K–Os pair (neutral atoms, isolated), lowest state found, a positive value means Os is the positive end of the dipole by scalar-relativistic r²SCAN → μ(R = 2.2 Å) -6.31 D, μ(R = 2.4 Å) -6.77 D
a regular C-C bond near the interface of SiO2 on the polar faces of 4H-SiC (model 4), 1.1 Å into the 4H-SiC from interface 1, the Si face, (0001), of 4H-SiC against SiO2, total charge +1, reaction: among the atoms of C-H-C, a step that breaks C-H and forms C-C and O-H by DFT-r2SCAN (remark: one path at one site in one model; a more direct path may be much lower; the products have a lower arrangement; only H's modes are counted; not checked against measurements) → zero-point vibrational energy (ZPVE) correction to the forward barrier height, with H -0.106 eV, zero-point vibrational energy (ZPVE) correction to the forward barrier height, deuterium case -0.075 eV, ZPVE correction to the reverse reaction barrier with H -0.146 eV, change in reverse barrier height due to zero-point energy, D case -0.104 eV, zero-point energy correction to the reaction energy, with hydrogen 0.041 eV, zero-point energy correction to the reaction energy, with deuterium 0.029 eV
a shorted capacitor of tetragonal (P4mm) KNbO3 (001) between Ru-ended RuAl(001) electrodes, 17 cation planes thick, ending in NbO2, CsCl-type RuAl strained to fit the film, abrupt single-domain model by LDA on r²SCAN+rVV10 geometries (remark: the same calculation in r2SCAN+rVV10 missed its lab check; the electrode is strained by up to 5.8%; sensitive to the k-mesh; carriers spilled into the film in r2SCAN+rVV10, so barriers and fields reflect a pinned band edge, not the interface; includes any change in the interface's bonding) → ΔΦB for electrons (P away from electrode − P toward electrode) 0.72 eV
single Au adatom on a free-standing pristine InSe monolayer by rev-vdW-DF2 on r²SCAN+rVV10 geometries (remark: the same calculation in r2SCAN+rVV10 missed its lab check) → adsorption energy at the most stable site, relative to the isolated atom (positive = bound) 1.98 eV
gaseous Ru(CO)⁻, doublet, anion of: carbonylruthenium by ωB97X-D3(BJ) → Hirshfeld charge q(Ru) -0.52 e, total Hirshfeld charge of the carbon monoxide ligand -0.48 e, Hirshfeld spin population on the Ru atom 1.04, carbonyl ligand Hirshfeld spin population -0.04
clean (0001) surface of β-Si3N4, Cl atom (in Cl3Hf; bonded to Hf, and to Si of the surface; one of 3 alike) of the adsorbed product of the step HfCl4 → HfCl3* + Cl*, surface coverage 0.67 nm⁻² by HSE06 ΔSCF on r²SCAN+rVV10 geometries (remark: not checked against measurements; the surface is metastable, as it has a lower form; the product may have lower forms) → Cl 2p3/2 CLS vs. Hf-bonded Cl in gas-phase HfCl4 -0.13 eV
CH2CH(ads) → C2H2(ads) + H(ads) on HfN(100) with mixed Hf/N termination by r²SCAN+rVV10//rev-vdW-DF2 (remark: not checked against measurements; the program warned about an electronic state) → reaction energy with each species adsorbed separately 0.08 eV
(0001)-oriented α-quartz (SiO2) with 9.7 × 10¹⁴ geminal surface hydroxyls per cm², etch step (*O)2SiF2 + H2O(g) + H2O(g) → (*O)SiF2(OH) + *OH + H2O(g) (H2O breaking the Si-O back bond, with a second H2O as the proton's relay), cell area 1.44 nm² by HSE06-D3(BJ)//r²SCAN+rVV10 with a CCSD(T) cluster correction (remark: not checked against measurements) → coadsorption energy E_coads of both reactant molecules (negative = bound) -1.15 eV, overall reaction energy (isolated reactants to isolated products) 0.12 eV, energy change on forming the adsorbed products from the separated reactants -0.44 eV
IrAl [Pm-3m], chemical (antisite) disorder, LRO parameter 0.00, ordered = 1, random = 0, no phonons, orientation-averaged by PBEsol + Kubo-Greenwood (remark: not checked against measurements; the lattice partly rebuilt itself on relaxing; a cell changed shape, which a film might not allow) → residual resistivity ρ0 226 μΩ cm
stack of MoS2, WS2 and WS2 (bottom to top) in AbA BcB CaC stacking, atomic planes listed from the bottom, A/B/C for anions, layers strained to share one in-plane unit cell by rev-vdW-DF2 with spin-orbit coupling (remark: not checked against measurements) → E_VBM(Γ) − E_vac (top side) -5.491 eV, layer-projected weight of the valence band maximum (VBM) on layer 1 from the bottom 11 %, layer-projected weight of the valence band maximum (VBM) on layer 2 from the bottom 58 %, layer-projected weight of the valence band maximum (VBM) on layer 3 from the bottom 30 %, E_CBM(K) − E_vac (top side) -4.523 eV, CBM weight on layer 1 from the bottom 100 %
dissociation of adsorbed CH3NC(CH2)NCH2 into adsorbed CH3NC(CH2)N and CH2 on the Si-terminated NiSi2(111) surface by harmonic transition-state theory on r²SCAN+rVV10//rev-vdW-DF2 (remark: the same calculation in rev-vdW-DF2 missed its lab check on barriers) → decadic logarithm of the forward rate coefficient in s⁻¹ at 200 °C 1.5, decadic logarithm of the forward rate coefficient in s⁻¹ at 300 °C 3.5, decadic logarithm of the forward rate coefficient in s⁻¹ at 400 °C 5.0, common logarithm of the rate constant of the back reaction in s⁻¹ per site, at 300 °C and unit coverages 4.5
peroxide defect (q = +2) formed by hole self-trapping in amorphous In-Zn oxide with In:Zn = 1:5, on atoms within a few Å of an O site at the top of the valence band, originally bonded to Zn at 1.93 Å, Zn at 1.94 Å, Zn at 1.97 Å, Zn at 2.49 Å, Fermi level at the conduction band minimum, against the perfect film by DD-PBE0 (remark: a learned potential made the glass; not checked against measurements, and a related check on crystals missed; one site in one model) → energy required to form the defect in charge state +2 3.13 eV
gas-phase reaction SiCl(CH3)3 + Si(OH)(OSiH3)3 → Si(OH)(CH3)3 + SiCl(OSiH3)3, second reactant: a molecular model of a lone silanol; surface modeled: silica by ωB97X-D3(BJ) → entropy of activation at 298 K with respect to the free reactants (singlet channel, 1 bar standard state) -224.9 J/(mol K), ΔZPE‡ (singlet, relative to separated reactants) 9.1 kJ mol⁻¹
gallium zinc oxide (amorphous, 1 Ga per 5 Zn), O atom (bonded to 1 Ga and 3 Zn; to 1 Ga and 2 Zn without the defect; 3.23 Å from the defect) at interstitial H (charge -1; as H on metal; nearest metals Zn at 1.6 Å, Zn at 2.7 Å, Zn at 2.8 Å, Zn at 3.0 Å and Zn at 3.2 Å) by DFT-r2SCAN (remark: such values missed their lab check; a learned potential made the glass; usually not the lowest form at this charge; includes a lasting rearrangement of the glass; the sign means little, as η is near 1) → oxygen-17 quadrupolar coupling C_Q -3.91 MHz, asymmetry ηQ of the quadrupole coupling tensor 0.95
the aqueous cleavage of the Si-O bond of Si(NH2)2(OH)-OSiH3 (a cluster model of silicon oxynitride) by HF with H3O⁺, 3 further explicit waters, etchant at 1 mol/L, its parts already together, associative path by ωB97M-V/C-PCM//B3LYP-D4 (remark: this method missed its lab check; in ωB97M-V/SMD it lies below a neighboring minimum, so is no barrier from that side) → G(TS4) − G(separated reactants) at 25 °C (TS4 involving 2 H transfers) -88.9 kJ mol⁻¹, Gibbs energy change from the isolated reactants to the fifth transition state (H transfer) at 25 °C -91.1 kJ mol⁻¹
unpassivated, adsorbate-free Ge(001) surface, 2×1, reaction SiHCl3(g) → SiHCl2* + Cl* (dissociative adsorption; the two halves go to the two atoms of one dimer) at whichever two nearby dimer atoms give the lowest path (bare Ge and bare Ge), 2.56 nm² supercell by transition-state theory on RPBE//r²SCAN+rVV10 (remark: r2SCAN+rVV10 missed its lab check on barriers) → log10 of the rate in s⁻¹ per unoccupied site for gas-phase reactant at 1 Torr crossing the barrier at 300 °C -5.6, log10 of the rate in s⁻¹ per unoccupied site for gas-phase reactant at 1 Torr crossing the barrier at 400 °C -4.6, log10 of the rate in s⁻¹ per unoccupied site for gas-phase reactant at 1 Torr crossing the barrier at 500 °C -3.9
indium gallium oxide (amorphous, 3 In per 1 Ga), In atom (bonded to 5 O; to 6 O without the defect; 2.45 Å from the defect) at an O vacancy (charge 0; the missing O was bonded to 3 In and 1 Ga; nearest metals Ga at 1.5 Å, In at 1.8 Å, In at 2.4 Å, In at 3.3 Å and Ga at 3.3 Å) by LAK on r²SCAN geometries (remark: such values missed their lab check, which had only other elements; a learned potential made the glass) → quadrupole coupling constant C_Q of ¹¹⁵In 136 MHz
4H-silicon carbide [P6_3mc], V(C) defect, 4H polytype, charge 0, on the C site with 4 Si at 1.89 Å, atom: Si with 3 C at 1.87 to 2.01 Å, 1.8 Å from the defect by r²SCAN ΔSCF (remark: such values missed their lab check; the frozen core may make Si's shifts 10 to 20% too large) → ΔEB(Si 2p) relative to the same site in the perfect lattice -0.37 eV, ΔEB(Si 2p) relative to the perfect-crystal Si site average -0.36 eV, initial-state contribution to the Si 2p core-level shift relative to the same site in the perfect crystal 0.18 eV, final-state term of the Si 2p CLS (referenced to the equivalent site in the defect-free bulk) -0.55 eV
amorphous In-Ga-Zn-O (In:Ga:Zn = 3:1:1), O atom (bonded to 3 In and 1 Ga; 3.27 Å from the defect) at interstitial H (charge -1; as H on metal; nearest metals Zn at 1.7 Å, In at 1.9 Å, Zn at 2.5 Å, Ga at 3.0 Å and In at 3.1 Å) by DFT-r2SCAN (remark: such values missed their lab check; a learned potential made the glass; usually not the lowest form at this charge; the sign means little, as η is near 1) → oxygen-17 quadrupolar coupling C_Q -2.55 MHz, asymmetry ηQ of the quadrupole coupling tensor 0.90
silicon-I, Au hopping between interstitial positions, path: the lowest for long-range travel, charge +1 by DFT-r2SCAN (remark: this method missed its lab check) → migration barrier at a hydrostatic volumetric strain of -1.5% 0.142 eV, migration barrier at a hydrostatic volumetric strain of +1.5% 0.212 eV, diffusion barrier with -2% equibiaxial strain applied in the (001) plane (most favourable orientation) 0.106 eV, diffusion barrier with +2% equibiaxial strain applied in the (001) plane (most favourable orientation) 0.222 eV, Em under [110] uniaxial stress at -1% strain (most favourable orientation) 0.168 eV, Em under [110] uniaxial stress at +1% strain (most favourable orientation) 0.195 eV
alpha-aluminum oxide [R-3c], diffusion of Al-site Ga via Al vacancies, path: the lowest for long-range travel, charge -3 by DFT-r2SCAN (remark: not checked against measurements) → E_mig 2.34 eV
Cu [Fm-3m], Mo-C pair (Mo on Cu's site and interstitial C), 108-site supercell, 4.09 Å apart, sharing 1 host neighbour, C beside 6 Cu by PBEsol on rescaled r²SCAN geometries (remark: not checked against measurements) → binding energy (positive for attraction) 0.033 eV
Ga–O bond cleavage in Ga(OH)F(H2O)-OGa(OH)2(H2O) (a cluster model of Ga2O3) by F⁻ in aqueous solution, pathway with the entering group first bound to the metal, at 1 M etchant with 3 more explicit waters by PBE0-D3(BJ)/SMD//B3LYP-D4 (remark: this method missed its lab check; the change with temperature is unreliable; the metal has fewer neighbors than in many solids, so may react far more easily than its film; the metal may hold too few waters; ωB97M-V's barriers on metals are below measured ones; forms with a further bridge, which can be much lower, were left out) → log10 of the per-bond transition state theory rate in s⁻¹ at 80 °C in 1 M etchant 9.8
rutile TiO2 supercell (8 formula units) with 1 In and 1 Ta substituting for Ti atoms, energetically most favorable arrangement found, stress-free (P1), referred to the ideal rutile cell with a ≤ b by r²SCAN+rVV10 (remark: not checked against measurements; functionals give different space groups; undoped rutile TiO2 comes out much too soft; includes local shifts around the defects) → mean polar off-centring of titanium along the a axis 0.015 Å, mean polar off-centring of titanium along the b axis 0.030 Å, mean polar displacement Δ_Ti along c 0.015 Å